According to PBEsol, a neutral N interstitial in Nb2CO (space group R-3m) (28-atom cell, from the pure elements) has a defect formation energy of -0.3 eV.